hydroxylated (101) face of α-cristobalite SiO2 with 4.9 OH nm⁻² present as single silanols, band of the bend of OH bonded to Hf and Si (one mode per cell) at the reacting site after the step O-HfI3* + H2S → O-HfI2(SH)* + HI (earlier: HfI4 binds at O-H and loses I as HI), A_cell = 1.6 nm² by r2SCAN+rVV10 (remark: not checked against measurements; the product may have lower forms) -> infrared intensity I⊥ (per cell, field perpendicular to the surface plane) 170 km/mol
β-Si3N4(0001) surface terminated with 6.0 NH2 and 6.0 NH per nm², band of the twist of CH2 bonded to C and N (the higher in wavenumber of 2 such; one mode per cell) at the reacting site before the step N-Hf(NH2)(NEtMe)2* + NH3 → N-Hf(NH2)2(NEtMe)* + HNEtMe (earlier: Hf(NEtMe)4 binds at N-H and loses NEtMe as HNEtMe, then NH3 replaces the grafted group's NEtMe with NH2, releasing HNEtMe), A_cell = 1.5 nm² by PBEsol (remark: not checked against measurements) -> infrared intensity I⊥ (per cell, field perpendicular to the surface plane) 5.5 km/mol
H-terminated Si(100)-(2×1) (one H per dimer atom), band of the bend of SiH bonded to three Si (4 modes per cell) at the reacting site after the step Si-H* + RuCp2 → Si-Ru(C5H5)* + CpH, A_cell = 1.2 nm² by PBEsol (remark: not checked against measurements; the product may have lower forms) -> infrared intensity I⊥ (per cell, field perpendicular to the surface plane) 0.4 km/mol